DFT results

Compound & Space group & Case & Theory & Remark & Result \\
\hline
Ge2Bi2S2Te3 & R3m & P substituting for S (next to 3 Bi), 1 in 8 & HSE06 & doubtful: the moment doesn't fit the electron count, so bands are partly filled on this k-mesh & theoretical widest gap near the Fermi level 0.663 eV; theoretical gap between filled and empty levels 0.000 eV; net spin moment of the cell 0.750 μB; largest spin moment on one atom 0.127 μB \\
MgCd$_6$Se$_3$Te$_4$ & R3m & neutral Te monovacancy (V$_{Te}$) (site 1 of 4), simulation box of 42 atoms & r2SCAN+D4 & - & theoretical widest gap near the Fermi level 0.859 eV; theoretical gap between filled and empty levels 0.859 eV \\
MgLaZnIn & F-43m & - & HSE06 & - & theoretical band gap 0.0 eV \\
RhAsS & P213 & (001) surface, 8.6 Å film & r2SCAN+D3(BJ) & - & surface energy 1.5 J/m2 \\